Calculations on perovskite Ti3AlC(100) on cubic ZnS(110) with r2SCAN+rVV10 with HSE06 band edges (remark: this method failed a lab check: a barrier's change between two metals on one substrate) yield an n-type SBH of 0.836 eV and a p-type SBH of 2.57 eV.